With DSH, we obtain for Sn2CdO2I2 [C2/m] a calculated minimum direct band gap of 2.883 eV.

With SOGGA, we obtain for Sn3Bi2Se6 [P-31m] an average DOS within approximately ±0.4 eV of the Fermi level of 0.143 states/eV per atom.

Calculations on trigonal Cd4HgZnTe6 [P3m1, No. 156] (ε_[0001] = +1%, uniaxial) with PBEsol yield an energy relative to the unstrained structure of 0.555 meV atom⁻¹ and a σ_uniaxial (tensile > 0) of 0.601 GPa.

Calculations on trigonal Co6Pt2SiGe3 [P3m1, No. 156] with PBEsol yield a ΔEf of -0.25 eV/atom.

Calculations on orthorhombic Cs2UO4 [Cmmm, No. 65] with HSE06+BSE (remark: doubtful) yield a binding energy of the first direct exciton of 2.050 eV and an optical gap (lowest bright exciton) of 2.806 eV.

With AM05, we obtain for trigonal CuAuAgSn2 [P3m1, No. 156] an average DOS within approximately ±0.2 eV of the Fermi level of 0.404 states/eV per atom.

With revTPSS, we obtain for tetragonal Fe3Pt2Ni3 [P-4m2, No. 115] an average DOS within approximately ±0.2 eV of the Fermi level of 0.887 states/eV per atom, a spin polarization P close to the Fermi level of -62.66 % and a largest atomic spin magnetic moment of 2.935 Bohr magnetons.

Calculations on tetragonal YInOS2 [P4/nmm, No. 129] with OFR2 yield an atomic volume of 18.9 Å³/atom.

Calculations on tetragonal Pd2CuIn [P4/mmm, No. 123] with PBEsol+SOC yield an average DOS within approximately ±0.2 eV of the Fermi level of 0.216 states/eV per atom.

With HSE06+D3, we obtain for monoclinic CCl3F3Si [C2/m, No. 12] a shortest center-to-vertex distance in the F coordination polyhedron of 1.348 Å and a longest center-to-vertex distance in the F coordination polyhedron of 1.352 Å.

Calculations on orthorhombic Pt5Ti2Al7 [Cmmm, No. 65] with EAM (force field) (remark: doubtful: it relaxed to a cell whose proportions differ from the given one's by over 8%; without LO-TO splitting) yield a highest Γ-point phonon frequency of 306 cm⁻¹.

With PBEsol, we obtain for orthorhombic Ru2PdNi3GeSi2 [Ama2, No. 40] an atomic volume of 12.2 Å³/atom.

With r²SCAN+D3(BJ), we obtain for B3 MgTe an energy per atom referenced to the P-3m1 structure of -67.09 meV atom⁻¹.

Calculations on L12 Ni3Al (ε_[111] = -1.6%, uniaxial) with PET-OMat-S (machine-learned potential) yield an atomic volume of 11.1 Å³/atom.

Calculations on C9H9ClO3 [P21] (at 2 GPa) with LDA (remark: doubtful: the k-points may have missed a band edge, or a crossing of bands) yield an electron band mass of 5.76 m0.

With PBEsol, we obtain for cubic Sr2MnTaO6 [Fm-3m, No. 225] a magnetic moment of 0.20 Bohr magnetons per atom.